Simulation summary

Task: estimate the PBEsol result for F6 K1 U1 [R-3].
Answer: volume 16.8 A^3/atom